Simulation summary

At the DFT (PBE) level, tetragonal BaAc2O4 [I-42d] shows a magnetic moment of 0.00 μ_B/atom.
According to r²SCAN+U, rhombohedral Cr3MoO6 [R-3] has a magnetic moment of 0.00 μ_B/atom.
At the DFT (PBE) level, tetragonal Mn2Co13Be3Si2 [I4/mmm] shows a magnetic moment of 1.10 μ_B/atom.
According to r2SCAN meta-GGA, MnBe [Pm-3m] has a magnetic moment of 1.39 μ_B/atom.
At the r2SCAN meta-GGA level, tetragonal NaMn2GaO4 [I-4] shows a magnetic moment of 0.00 μ_B/atom.
At the DFT (PBE) level, cubic Ni2MnAl [Fm-3m] shows a magnetic moment of 1.03 μ_B/atom.
At the r2SCAN meta-GGA level, hexagonal ThOs3P2 [P6/mmm] shows a magnetic moment of 0.00 μ_B/atom.
At the r2SCAN meta-GGA level, B2 HfRu [Pm-3m] shows a magnetic moment of 0.00 μ_B/atom.